| Crystal | Space group | Theory | Heat of formation [eV per atom] |
|---|---|---|---|
| Ba$_{5}$InGa$_{5}$ | #187 | DFT-r2SCAN | -0.5 |
| Na$_{3}$BaSr$_{2}$As$_{2}$P | #38 | r2SCAN+rVV10 | -1.0 |